Computed values

r²SCAN on r²SCAN+rVV10 geometries run on free-standing ZrO2 slab (parent phase: cubic Fm-3m, orientation: (111), cation layers: 5), 4 H2O adsorbed on each surface per 45 Å² cell (remark: not checked against measurements; the film left that phase as it relaxed, and what it became depends on the search) finished: slab energy in excess of the bulk crystal and free H2O at 0 K, divided by the total area of both surfaces = -0.643 J/m2, relative energy (references: bulk monoclinic P21/c and free H2O, 0 K) = -11.6 meV per cation
one-shot HSE06 on r²SCAN+rVV10 orbitals and geometries run on freestanding (110)-oriented tetragonal HfO2 (P42/nmc) thin film with a thickness of 2 cation layers, indexed with a = 3.6 Å, b = 3.6 Å, c = 5.2 Å, 2 × (O → 2 F) per 26 Å² surface cell on each side (remark: not checked against measurements; the film left that phase as it relaxed, and what it became depends on the search) finished: slab excess energy over the bulk crystal and isolated HF and H2O at 0 K, divided by the combined area of both faces = -1.544 J/m2, excess energy over the bulk monoclinic (P21/c) polymorph and free HF and H2O molecules at 0 K = -1097.2 meV per cation
r²SCAN+rVV10 run on vacuum-separated Hf0.5Zr0.5O2 (101) slab containing 3 cation layers and constructed from the monoclinic structure (space group P21/c), interleaved Hf and Zr atomic planes, adsorbate-free (remark: not checked against measurements; the film left that phase as it relaxed, and what it became depends on the search) finished: surface excess energy per unit area relative to the parent crystal, averaged over both sides = 1.506 J/m2, excess energy over the monoclinic bulk crystal (space group P21/c) = 1289.5 meV per cation, abs. face-to-face vacuum-level offset = 0.06 eV